DFT results

Formula	Symmetry	Case	Functional	Remark	Result
first transition state for Si-N bond cleavage in the silicon nitride cluster model Si(NH$_2$)$_3$-N(SiH$_3$)$_2$ by HF in water	-	3 further explicit waters, etchant at 1 mol/L, associative path; at this point: Si-F forms	B3LYP-D4/C-PCM	-	Si–N distance to the leaving group 1.729 Å; imaginary-mode frequency ν$_i$ (magnitude) 112 cm-1; interatomic distance r(Si-F) for the developing bond 2.288 Å; ∠(forming bond, bond to LG) 80 degrees
HfF$_3$(NH$_3$)⁻ formation by electron attachment to gas-phase HfF$_4$(NH$_3$) with loss of a neutral fluorine atom	-	-	r²SCAN-D4//ωB97X-D3(BJ)	not checked against measurements	E$_{th}$ (thermochemical, 0 K) 6.45 eV
clean (2×2)-reconstructed GaN(000-1) with gallium adatoms	-	reaction CH4(g) → CH3* + H* (dissociative adsorption; CH3 goes to the Ga adatom and H to the N rest atom) at an adatom and the nearest rest atom (bare Ga and bare N), 1.05 nm² simulation cell	r²SCAN+rVV10	not checked against measurements	adsorption energy before reaction (negative if bound) -0.19 eV; energy of reaction, from isolated reactants to product -2.55 eV
the Σ17 (530)[001] symmetric tilt grain boundary in CsCl-type RuAl	-	-	r²SCAN	not checked against measurements	grain-boundary energy γ$_{GB}$ 1.471 J m-2; ΔV/A 0.23 Å
beta-gallium oxide	-	vacancy-N pair (v$_{\mathrm{O}}$–N$_{\mathrm{O}}$), charge +2, spin 1/2, on the O site with 4 Ga at a mean 2.01 Å and the O site with 3 Ga at a mean 1.87 Å, about C1 symmetry, nucleus: Ga with 4 O at 1.85 to 2.08 Å and 1 N at 1.93 Å, 1.93 Å from the atom with the most spin	r²SCAN on HSE06 geometries	-	C$_Q$(⁶⁹Ga) 28.3 MHz; ∫(ρ↑ − ρ↓) dV over the atom's Voronoi cell -0.005 electrons
clean Cr$_2$O$_3$(01-12) surface	-	reaction Cr(hfac)* + Hhfac(g) → Cr(hfac)2* + H* (on O) at a top Cr atom (originally bonded to 5 O), in-plane supercell area: 1.32 nm2	rev-vdW-DF2//r²SCAN+rVV10	not checked against measurements; a state may be metastable; crowded by its periodic images	reaction energy of the ligand's uptake -1.74 eV
Si–Ge bond cleavage in SiHF$_2$-GeH$_3$ (a cluster model of SiGe) by HF in aqueous solution	-	plus 3 explicit H2O, etchant conc. 1 M, proceeding associatively	LC-ωPBE-D3(BJ)/SMD//B3LYP-D4	this method missed its lab check; the change with temperature is unreliable; ωB97M-V's barriers for Ge and SiGe are far above those from measured etch rates	log10 of the per-bond transition state theory rate in s⁻¹ at 80 °C in 1 M etchant -0.7
F⁻ attack on SiCl$_2$(OH)-Cl in water with cleavage of the Si–Cl bond	-	plus 3 explicit H2O, etchant conc. 1 M, proceeding associatively	ωB97M-V/SMD//B3LYP-D4	this method missed its lab check	electronic energy of the reactant complex relative to the isolated reactants -53.2 kJ/mol; electronic energy of the first transition state (Si-F bond formation) relative to the separated reactants -36.1 kJ/mol; E$_{el}$(adduct intermediate) − E$_{el}$(separated reactants) -105.0 kJ/mol; TS2 electronic energy (Si-Cl bond breaks, vs. free reactants) -103.7 kJ/mol; electronic energy of the product complex relative to the isolated reactants -141.8 kJ/mol
reaction CCHCHCHCC* + O* → CCCHCHCC* + OH* on the Mo(111) surface	-	-	optB88-vdW//rev-vdW-DF2	not checked against measurements	reaction energy relative to isolated adsorbed species, without coadsorbate interactions 0.20 eV
the gas-phase ion-pair formation e⁻ + CH3CHF2 → CHF2CH2⁺ (rearranged) + H⁻ + e⁻	-	parent molecule: 1,1-difluoroethane	CCSD(T)//ωB97X-D3(BJ)	not checked against measurements	E$_{th}$ (thermochemical, 0 K) 11.34 eV
isolated neutral K–Pb atom pair	-	most stable electronic state found within the spin-unrestricted approach	scalar-relativistic r²SCAN	-	net number of unpaired electrons at 0.3 Å 1; net number of unpaired electrons at 0.35 Å 1; net number of unpaired electrons at 0.4 Å 1; net number of unpaired electrons at 0.45 Å 1; net number of unpaired electrons at 0.5 Å 3; net number of unpaired electrons at 0.6 Å 5
clean 2×1 surface of pseudomorphic Si$_{0.5}$Ge$_{0.5}$(001) with the Si in-plane lattice parameter (in-plane strain −2.0%)	-	reaction BH3(g) → BH2* + H* (dissociative adsorption) at the two atoms of one dimer (bare Si and bare Si), 2.36 nm² simulation cell	r²SCAN+rVV10	this method missed its lab check on barriers; one random arrangement of the alloy	activation energy from the adsorbed state 0.09 eV; TS energy vs. separated reactants -2.04 eV; reverse barrier height E$_b$,rev 0.03 eV
tantalum carbide	Fm-3m	Ti diffusing by the vacancy mechanism, substitutional on the Ta site, paired with V_Ta	r²SCAN	not checked against measurements; activation energies built on it missed their lab check	E$_m$ (3D) 5.37 eV; maximum saddle-point energy of the dopant-moving jumps, with the lowest dopant–vacancy pair as zero 4.58 eV
second intermediate in the aqueous cleavage of the Si-O bond of Si(OSiH3)2(OCH3)-OSiH3 (a cluster model of SiO2) by acid hydrolysis with H3O⁺	-	3 further explicit waters, etchant at 1 mol/L, associative path; at this point: adduct	B3LYP-D4/C-PCM	-	Si–O distance to the leaving group 1.941 Å
MoOF$_4$ + SiCl$_2$ → MoO(SiCl$_2$F)F$_3$ (insertion, gas phase)	-	-	PBE0-D3(BJ)//ωB97X-D3(BJ)	the same calculation in ωB97M-V missed its lab check on transition metals' reaction enthalpies	reaction enthalpy ΔH$_r$ (298 K) -186.3 kJ/mol
C on O's site with added H near the interface of amorphous SiO2 on amorphous InGaZnO4 (model 2)	-	1.7 Å into the amorphous SiO2 from interface 1	HISS	one site in one model; the passivant doesn't stay bonded at the defect; includes a wider rearrangement of the stack; an unsure charge correction; not checked against measurements	binding energy with respect to atomic H (positive = exothermic binding) at E$_F$ = E$_V$ of amorphous InGaZnO$_4$ 6.98 eV